At the DFT (r2SCAN) level, Cs2InGaF6 in Fm-3m shows a calculated density of 4.95 g cm⁻³, a ΔE vs. competing phases of 34 meV atom⁻¹ and an E<sub>coh</sub> of 3.98 eV atom⁻¹. According to DFT (r2SCAN), Lu<sub>3</sub>B<sub>16</sub> in Amm2 has a formation energy from the elements of -0.39 eV atom⁻¹. At the r2SCAN+rVV10 level, K<sub>2</sub>MoBr<sub>5</sub> in P4/mmm shows an atomic volume of 34.3 Å³ per atom. Experimentally, KBH4 (Fm-3m) has a formation enthalpy of -227.4 kJ/mol, or -0.3928 eV/atom (298 K). At the DFT-PBE level, KBH4 in P4/nmm shows a formation energy from the elements of -0.37 eV atom⁻¹.